According to PBEsol (partly with r²SCAN force constants) + T-matrix and Boltzmann transport, W on In's site in ZnInGaO4 [R3m] (ordered model, charge +2, 1 unpaired electron, no free-carrier scattering, averaged over directions) (remark: the same calculation in r2SCAN missed its lab check on dopants that give free carriers; the defect's scattering is probably a little low; leaves out scattering by the defect's spin or reorientation; the change in the bonds probably reaches beyond the atoms calculated; the real, disordered material conducts heat much less well; sensitive to a small gap between the defect's levels) has a lattice contribution to the thermal conductivity at room temperature with 1 × 10¹⁷ defects per cm³ of 22.7 W m⁻¹ K⁻¹, a κ_ph (T = 300 K, n_def = 1 × 10¹⁸ cm⁻³) of 22.6 W m⁻¹ K⁻¹, a κ_ph (T = 300 K, n_def = 1 × 10¹⁹ cm⁻³) of 21.5 W m⁻¹ K⁻¹, a 300 K lattice thermal conductivity at a defect density of 1E20 cm-3 of 16.7 W m⁻¹ K⁻¹ and a k_L (300 K, defect conc. 1e21 cm⁻³) of 8.92 W m⁻¹ K⁻¹.